Calculated properties

Crystal; Space group; Functional; Valence-band spin-splitting energy [meV]; Spin-splitting parameter α of the valence band [eV Å]; Conduction-band spin splitting [meV]
Rb2LiBaBr5; Cmc21; r²SCAN + SOC; 0.00; 0.10; 0.00